ZrSc (space group Pbcm), 2 + 2 superlattice; HISS; mean density of states in a window of roughly ±0.4 eV centred on EF: 0.875 states/eV per atom